Simulation summary

| Formula | Symmetry | Case | Method | Remark | Excess energy with respect to bulk at 0 K [eV per atom] | Energy relative to bulk, normalised to the nominal surface area (T = 0 K) [J/m^2] |
|---|---|---|---|---|---|---|
| Ir | Fm-3m, #225 | free-standing wire, 0.84 nm across and running along [100],, 15 atoms per period | r²SCAN | not checked against measurements; the relaxation wasn't fully converged; magnetic here, unlike the bulk, perhaps spuriously | 1.505 | 3.55 |